1. SeZn, Cl substituting for Se neighboring Li substituting for Zn (Cl_Se–Li_Zn), charge 0, atom: Se with 3 Zn at 2.41 to 2.42 Å and 1 Li at 2.48 Å, 2.5 Å from the defect: r²SCAN ΔSCF (remark: such values missed their lab check, which had only other elements) Se 3d core-level binding energy shift from the defect-free crystal -0.41 eV, initial-state contribution to the Se 3d core-level shift relative to the perfect crystal -0.52 eV, core-hole screening component of the selenium 3d XPS chemical shift vs. the defect-free crystal 0.11 eV